Simulation summary

When Sc5IrPt4 (110) (space group P4/mmm) (film thickness 9.3 Å) is calculated with PBEsol, the workfunction is 3.79 eV.
When a Ge-on-Sb substitution (site 1 of 4) in In3AlAs2Sb2 (space group Cm) (on 1 of 8 sublattice sites) is calculated with r²SCAN+D3(BJ)-ATM (remark: doubtful: it includes the strain energy of another functional's geometry), the ΔE_sub is 0.86 eV.
We ran HSE06 on zircon-type YbVO4 (100) (film thickness 3.5 Å) (remark: doubtful: this k-mesh is coarse for a metal) and found that its electron affinity is 3.95 eV.
We ran r²SCAN+SOC on an In-on-Ga substitution (4-fold site) in Y2Pt4Ga3Si (space group C222) (on 1 of 9 sublattice sites) (remark: doubtful: it includes the strain energy of another functional's geometry) and found that its ΔE_sub is 1.01 eV.
When Fe5Si (101) (space group P4/mmm) (film thickness 10.6 Å) is calculated with r²SCAN, the workfunction is 3.92 eV.
When the (100) surface of SrMnIrP2 (space group I-4m2) (7.9 Å film) is calculated with mBEEF, the total magnetic moment per atom is 0.58 μB/atom.
We ran HSE06 on a neutral Sc vacancy in a sheet of ScInS3 (20-atom cell) and found that its total magnetization of the cell is 1 Bohr magnetons.
We ran HSE06 on Cu4Hg2SnGeS8 (space group Amm2) and found that its calculated band-gap energy is 0.95 eV.
When HfNb2Mo (110) (space group P4/mmm) (film thickness 4.6 Å) is calculated with r²SCAN, the mean distance to the closest neighbouring atom is 2.625 Å, the slab thickness between the outermost nuclei is 2.081 Å and the shortest nearest-neighbor distance is 2.555 Å.
When a Be-on-Al substitution (site 1 of 2) in D022 NbAl3 (Be doping level: 6.67%) is calculated with AM05, the average DOS within approximately ±0.4 eV of the Fermi level is 0.241 states/eV per atom.
When HfAu4Zn3 (space group Cmmm) is calculated with SCAN, the average DOS within approximately ±0.4 eV of the Fermi level is 0.372 states/eV per atom.
We ran BLYP on ilmenite NiTiO3 (remark: not the ground state) and found that its largest local spin magnetic moment μ_spin is 1.513 Bohr magnetons. In the lab, it shows an ordered moment of 2.3 μB (for Ni, neutron diffraction).
When HgBiAs (11-20) (space group P3m1) (film thickness 4.1 Å) is calculated with r²SCAN+SOC, the electron affinity is 4.13 eV.
We ran HSE06 on W substituting for Mo in TiVMo2O10 (space group P4) (1 in 4) and found that its calculated energy gap between occupied and unoccupied states is 2.760 eV, its total magnetization of the cell is 2 Bohr magnetons and its largest local spin magnetic moment μ_spin is 1.011 Bohr magnetons.
We ran PBEsol on BaSrTaNbO6 (space group F-43m) (remark: doubtful: the cell and its end members may not have kept one structure) and found that its enthalpy of mixing ΔH_mix from the Fm-3m end members Ba2TaNbO6 and Sr2TaNbO6 is 3.708 meV atom⁻¹.
When Ti4IrAg (space group P4/mmm) is calculated with LDA, the average DOS within approximately ±0.4 eV of the Fermi level is 0.633 states/eV per atom.
When a neutral Zr vacancy (6-fold site) in Zr3C2 (space group R-3m) (35-atom cell, C-rich) is calculated with PET-OMAD-S (machine-learned potential), the formation energy E_f is 5.88 eV.
When In substituting for Cu in Cu3AsS4 (space group P-43m) (1 in 12) is calculated with PBEsol, the ΔE_sub is -0.03 eV.
When a S-on-Se substitution (site 1 of 3) in a sheet of ordered WSe1.5Te0.5 (S doping level: 5.56%) is calculated with r²SCAN (remark: doubtful), the electron affinity is 5.18 eV.
We ran LDA on the (100) surface of Sc4Ga2O (space group I4/mmm) (4.2 Å film) (remark: doubtful) and found that its workfunction is 3.15 eV.
We ran r²SCAN+D3(BJ) on LaScI2Br2 (space group Pm) and found that its average DOS within approximately ±0.4 eV of the Fermi level is 0.652 states/eV per atom, its Voigt–Reuss–Hill shear modulus is 9.90 GPa, its Hill Young's modulus E_H is 25.22 GPa, its enthalpy of mixing ΔH_mix from the P21/m end members ScIBr and LaIBr is 18.04 meV atom⁻¹ and its Poisson's ratio from the Hill-averaged bulk and shear moduli is 0.274.
We ran r²SCAN on the (10-10) surface of V (space group Im-3m) (11.1 Å film) and found that its mean distance to the closest neighbouring atom is 2.417 Å and its slab thickness between the outermost nuclei is 9.253 Å.
When SnGe2SiTe2S6 (space group P1) is calculated with MACE-MPA-0+D3(BJ) (machine-learned potential), the compression modulus is 30 GPa.
When In2AlAs3 (100) (space group C2) (film thickness 6.3 Å) is calculated with PET-OMat-S+D3(BJ) (machine-learned potential), the E_surf is 0.80 J/m^2.